Simulation summary

Ge2ZrSnS2Se6 [P1, triclinic] by r²SCAN+rVV10 => mean distance from Zr to its 6 nearest neighbours 2.687 Å
Hf5ZrC4N2 [C2/m, monoclinic] by r2SCAN => mean distance from Zr to its 6 nearest neighbours 2.349 Å, mean distance from Hf to its 6 nearest neighbours 2.298 Å
Hf4ZrTiS2Se10 [P1, triclinic] by HSE06+D3 => mean distance from Zr to its 6 nearest neighbours 2.673 Å
Sc2Zr3TiNb2C8 [C2/m, monoclinic] by r2SCAN => mean distance from Zr to its 6 nearest neighbours 2.305 Å, mean distance from Ti to its 6 nearest neighbours 2.245 Å